First-principles data

[r2SCAN+rVV10] free-standing Hf0.5Zr0.5O2 slab (parent phase: non-polar orthorhombic Pbcn, orientation: (010), cation layers: 6), indexed using lattice parameters 4.9, 5.7 and 5.2 Å, alternating planes of hafnium and zirconium, uptake of 1 H2O per 26 Å² cell on each face (remark: not checked against measurements; it may have no barrier to the lower form; only metastable): energy relative to the bulk monoclinic (P21/c) phase and free H2O at 0 K = 333.6 meV per cation, energy above the lowest structure found for this film = 123 meV per cation